DFT results

[MACE-MPA-0 (machine-learned potential)] RhCoLa2Si6 (space group Amm2): enthalpy of formation = -0.77 eV/atom
[r2SCAN+D3(BJ)+SOC] Mg3AuZn2 (space group P4/mmm): calculated electronic band gap = 0.00 eV